Calculated properties

DFT-r2SCAN run on Th2AlSn (space group #225) finished: density = 9.06 g/cm³, signed distance to the hull of all other phases (positive above) = 319 meV atom⁻¹, E_coh per atom = 4.93 eV/atom, electronic DOS g(EF) = 1.13 per eV per atom